First-principles data

Calculations on 4H-Ge (sheared by +5.4% between the [1-100] and [11-20] axes) with GFN1-xTB (tight binding) yield a lowest zone-center optical phonon frequency (negative if imaginary) of 40.48 1/cm.
Calculations on Mg2Si [Fm-3m] with PET-OMat-S (machine-learned potential) yield a lowest zone-center optical phonon frequency (negative if imaginary) of 257.0 1/cm.
Calculations on MgHg2S2Se [P3m1] with PET-OMAD-S (machine-learned potential) yield a lowest zone-center optical phonon frequency (negative if imaginary) of 20.44 1/cm.
Calculations on 1T-PtTe2 with MACE-MPA-0 (machine-learned potential) yield a lowest zone-center optical phonon frequency (negative if imaginary) of 101.2 1/cm.
Calculations on MgInSe2I [P2/m] with PET-OMat-S+D3(BJ) (machine-learned potential) yield a lowest zone-center optical phonon frequency (negative if imaginary) of 38.27 1/cm.
With PBE, we obtain for RuIr3O8 [R-3, No. 148] a lowest zone-center optical phonon frequency (negative if imaginary) of 182.9 1/cm.
With PBEsol, we obtain for CrSi2 [P6_422, No. 181] (+1.2% strain applied along the [0001] axis) a lowest zone-center optical phonon frequency (negative if imaginary) of 204.6 1/cm.
Calculations on hexagonal graphite (C) (+1% biaxial strain parallel to (0001), zero out-of-plane strain) with optB88-vdW yield a lowest zone-center optical phonon frequency (negative if imaginary) of 65.65 1/cm.
Calculations on K2BiNbO6 [Fm-3m, No. 225] with PBEsol yield a lowest zone-center optical phonon frequency (negative if imaginary) of 82.97 1/cm.
With PBEsol, we obtain for InGaN2 [R-3m] a lowest zone-center optical phonon frequency (negative if imaginary) of 128.1 1/cm.
Calculations on Mg2WB6 [P6/mmm, No. 191] with PET-OMat-S (machine-learned potential) yield a lowest zone-center optical phonon frequency (negative if imaginary) of 100.6 1/cm.
Calculations on ordered Ga0.5Al0.5As0.5Sb0.5 [R3m, No. 160] (ε_biax = +1.6% in the (0001) plane) with PBE yield a lowest zone-center optical phonon frequency (negative if imaginary) of 56.28 1/cm.
With RPBE, we obtain for InGa2As3 [I-4m2, No. 119] a lowest zone-center optical phonon frequency (negative if imaginary) of 58.18 1/cm.
With PBE+D3(BJ), we obtain for ordered GaTe0.5Se0.5 [P-6m2, No. 187] (+0.8% strain applied along the [1-100] axis) a lowest zone-center optical phonon frequency (negative if imaginary) of 19.04 1/cm.
Calculations on ordered Ta0.75Nb0.25C [Pm-3m, No. 221] with PBEsol yield a lowest zone-center optical phonon frequency (negative if imaginary) of 149.9 1/cm.
Calculations on PtCoPd [P3m1] with SevenNet-0 (machine-learned potential) yield a lowest zone-center optical phonon frequency (negative if imaginary) of 63.52 1/cm.
Calculations on ordered In0.25Ga0.25Al0.5Sb [Pmm2, No. 25] (at a pressure of 1 GPa) with PBEsol yield a lowest zone-center optical phonon frequency (negative if imaginary) of 38.90 1/cm.
Calculations on Al2PSb [R3m] (+1% biaxial strain in the (0001) plane, other dimensions held) with PBE yield a lowest zone-center optical phonon frequency (negative if imaginary) of 76.36 1/cm.
Calculations on cuprite (Cu2O) with PET-OMat-S (machine-learned potential) yield a lowest zone-center optical phonon frequency (negative if imaginary) of 43.60 1/cm.
With vdW-DF, we obtain for ordered In0.5Ga0.5Sb [P3m1, No. 156] a lowest zone-center optical phonon frequency (negative if imaginary) of 34.30 1/cm.
With PBEsol+D3, we obtain for ordered CdS0.5Se0.5 [P-4m2, No. 115] (-2% strain applied along the [100] axis) a lowest zone-center optical phonon frequency (negative if imaginary) of 37.18 1/cm.
With PBEsol, we obtain for Mg2CdBeS4 [Cm, No. 8] a lowest zone-center optical phonon frequency (negative if imaginary) of 54.61 1/cm, an average ε_∞ of 4.981 and a directionally averaged long-wavelength refractive index of 2.232.
Calculations on ZrO2 [P4_2/nmc, No. 137] (ε_biax = +3.6% in the (001) plane) with vdW-DF yield a lowest zone-center optical phonon frequency (negative if imaginary) of -87.99 1/cm.
With MACE-MPA-0+D3(BJ) (machine-learned potential), we obtain for ordered W0.5Mo0.5S1.75Se0.25 [P3m1, No. 156] a lowest zone-center optical phonon frequency (negative if imaginary) of 15.45 1/cm.